Calculations on a substrate-free ZrO2 film 5 cation layers thick, cut parallel to the (101) plane of the tetragonal P42/nmc crystal (NH3 adsorbed on both surfaces at 1 per 45 Å² each, indexed to lattice parameters 3.6, 3.6 and 5.2 Å) with r2SCAN+rVV10 (remark: the same calculation in HSE06 missed its lab check; sensitive to the arrangement of H; the k-mesh can miss a band edge) yield an average bulk-referenced IP of the two surfaces of 6.14 eV.

With r2SCAN+rVV10, we obtain for a substrate-free HfO2 film 7 cation layers thick, cut parallel to the (001) plane of the tetragonal P42/nmc crystal (hkl relative to a 3.6 Å × 3.6 Å × 5.2 Å cell, unpassivated) (remark: the same calculation in HSE06 missed its lab check; the k-mesh can miss a band edge) an average bulk-referenced IP of the two surfaces of 8.34 eV.

Calculations on a free-standing (100) film of 2 cation layers cut from antipolar orthorhombic (Pbca) Hf0.5Zr0.5O2 (indexed on a 10.0 × 5.2 × 5.1 Å cell, Hf and Zr in alternate planes, bare) with r2SCAN+rVV10 (remark: not checked against measurements; the k-mesh can miss a band edge) yield an ionisation potential averaged over the two faces of 7.49 eV, an electron affinity χ (two-surface average) of 3.22 eV and a calculated VBM–CBM gap (counting any surface states) of 4.3 eV.